DFT results

Q: What does DFT (r2SCAN) give for YSc5In2N8 (R3m, No. 160) (+4.5% uniaxial strain along [11-20], other dimensions held)?
A: The average distance from each atom to its closest neighbor is 2.282 Å, the smallest first-neighbour distance of yttrium is 2.370 Å and the longest center-to-vertex distance in the Y coordination polyhedron is 2.409 Å.